First-principles data

## Cs$_{2}$KInBr$_{4}$ [No. 10]
TASK results
remark: doubtful
direction-averaged hole mass m$_{h}$ (harmonic mean): 1.618 m_0

## Rb$_{3}$K$_{3}$OS$_{2}$ [No. 42]
PBEsol results
direction-averaged hole mass m$_{h}$ (harmonic mean): 0.812 m_0

## CsKLi2Te2 [P4mm]
TASK results
direction-averaged hole mass m$_{h}$ (harmonic mean): 0.935 m_0

## MgLi$_{2}$SnTe$_{4}$ [No. 82]
rev-vdW-DF2 results
direction-averaged hole mass m$_{h}$ (harmonic mean): 0.397 m_0